Task: estimate the HISS result for a single O2 molecule in an interstitial position in low-density (4.75 g/cm³) amorphous InGaZnO4 (site next to a void, relaxing at q = 0 to triplet O2 with one O–Zn bond of 2.49 Å and no metal bond on the other O) (remark: a learned potential made the glass; not checked against measurements, and a related check on crystals missed; one site in one model).
Answer: transition level below conduction band (0/-2) 0.54 eV, transition level below conduction band (0/-1) 1.00 eV and transition level below conduction band (-1/-2) 0.08 eV

Q: What does PBE0-D3(BJ)//ωB97X-D3(BJ) give for gaseous Si2H5Cl (name: chlorodisilane) (remark: this method's mean absolute error is over its lab check's limit)?
A: The adiabatic electron affinity is 0.28 eV.

Task: estimate the ωB97M-V/C-PCM//B3LYP-D4 result for the aqueous cleavage of the Si-N bond of Si(NH2)3-NHCH3 (a cluster model of SiCN) by HF with H3O⁺ (3 further explicit waters, etchant at 1 mol/L, its parts already together, associative path) (remark: this method missed its lab check).
Answer: Gibbs energy of the reactant complex relative to the separated reactants (25 °C) -59.6 kJ/mol, Gibbs energy of the first transition state relative to the separated reactants (Si-O forms, 25 °C) -47.0 kJ/mol, Gibbs energy of the first intermediate relative to the separated reactants (adduct, 25 °C) -87.2 kJ/mol, Gibbs energy of the second transition state relative to the separated reactants (3 H transfers, 25 °C) -69.8 kJ/mol, Gibbs energy of the second intermediate relative to the separated reactants (adduct, 25 °C) -114.8 kJ/mol and Gibbs energy of the third transition state relative to the separated reactants (2 H transfers, 25 °C) -93.9 kJ/mol

Task: estimate the PBEsol on rescaled r2SCAN geometries result for a free-standing 1.19 nm diameter [10-10] nanowire of WC (P-6m2) (54 atoms per repeat, as W27C27).
Answer: density of states at the Fermi level 0.488 states/(eV atom)